DFT results

SrCuBeP2 [I-4m2, no. 119]
functional: a learned potential, which relaxed it where DFT didn't
MLIP-relaxed volume: 17.08 Å^3/atom
formation energy from geometry optimization with a machine learning interatomic potential alone: -0.638 eV/atom
energy above the convex hull after relaxation with a machine-learned potential alone: 104 meV/atom

LiNb3AsSe3 [P21/m, no. 11]
functional: a learned potential, which relaxed it where DFT didn't
MLIP-relaxed volume: 18.82 Å^3/atom
formation energy from geometry optimization with a machine learning interatomic potential alone: -0.957 eV/atom
energy above the convex hull after relaxation with a machine-learned potential alone: 113 meV/atom

BiScO3 [R3c, no. 161]
functional: the learned potential PET-MAD, at its own relaxed structure and not DFT's
MLIP-relaxed volume: 13.65 Å^3/atom
formation energy from geometry optimization with a machine learning interatomic potential alone: -2.561 eV/atom
energy above the convex hull after relaxation with a machine-learned potential alone: 20 meV/atom

La3Hg4Ge [I4/mcm, no. 140]
functional: a learned potential, which relaxed it where DFT didn't
MLIP-relaxed volume: 26.58 Å^3/atom
formation energy from geometry optimization with a machine learning interatomic potential alone: -0.659 eV/atom
energy above the convex hull after relaxation with a machine-learned potential alone: 55 meV/atom